{"formula": "Sr2IrAu3Sn4", "sg": "P-4m2", "xc": "r2SCAN", "CIELAB lightness L*": 78, "a* coordinate in CIELAB color space": 2, "CIELAB b*": 10, "C* value in CIELAB color space": 10}
{"formula": "La2BrCl5", "sg": "Pm", "xc": "r²SCAN+SOC", "energy separation between the VBM and the split-off band [eV]": 0.32, "energy separation of the spin-split valence bands [meV]": 0.00, "spin-splitting coefficient α_VB [eV Å]": 0.08, "CB spin splitting [meV]": 0.00}
{"formula": "TmNiAl", "sg": "P-62m", "xc": "r2SCAN", "resistivity × MFP, worst axis [×10⁻¹⁶ Ω m²]": 17.1}
{"formula": "Ti2MnPt2CuAl2", "sg": "P-4m2", "xc": "r2SCAN", "heat of formation [eV atom⁻¹]": -0.74}
{"formula": "Hf2ZrPt2", "sg": "P4/mbm", "xc": "r2SCAN", "magnitude of the Zr quadrupole coupling constant [MHz]": 39.4, "highest-frequency Zr NQR line [MHz]": 11.8}
{"formula": "Ca3MgFe2(CO3)6", "sg": "P-1", "xc": "r²SCAN+U", "electron effective mass m_n* (density of states) [mₑ]": 4.2, "electron effective density of states (Nc) at 300 K [cm⁻³]": 2.1e+20, "energy of the next same-spin conduction band above the lowest conduction band [eV]": 0.04, "valence band DOS mass [mₑ]": 27, "effective valence band density of states (300 K) [cm⁻³]": 3.4e+21, "spacing between the uppermost valence band and the next one of like spin [eV]": 0.00}
{"formula": "Ba6Au5As", "sg": "Immm", "xc": "r2SCAN", "wavelength of the reflectance dip [nm]": 410, "reflectance at the dip minimum [%]": 21}
{"formula": "C13H6F5NO2", "sg": "P-1", "xc": "r²SCAN+rVV10", "E_hull [meV atom⁻¹]": 308, "cohesive energy E_c [eV atom⁻¹]": 5.30, "crystallographic density D_x [g cm⁻³]": 1.89}